DFT results

Q: What does Meep, on r2SCAN+rVV10 give for MnTa3Se8 in P-3m1 (gap: HSE06, wavelength: 365, period: 100, width: 30, height: 150)?
A: The 365 nm extinction ratio as a wire-grid polarizer is 10.8 dB and the optical transmission through the wire-grid polarizer (WGP) at 365 nm is 74 %.

Task: estimate the Meep, on r2SCAN result for full-Heusler Fe2TiSn.
Answer: 365 nm extinction ratio as a wire-grid polarizer 32.3 dB and optical transmission through the wire-grid polarizer (WGP) at 365 nm 65 %

Task: estimate the Meep, on r2SCAN result for Hf4NiAs in I422.
Answer: 365 nm extinction ratio as a wire-grid polarizer 25.0 dB and optical transmission through the wire-grid polarizer (WGP) at 365 nm 65 %

Q: What does Meep, on r2SCAN give for Ti2GaSi3 in Amm2?
A: The 365 nm extinction ratio as a wire-grid polarizer is 41.8 dB and the optical transmission through the wire-grid polarizer (WGP) at 365 nm is 62 %.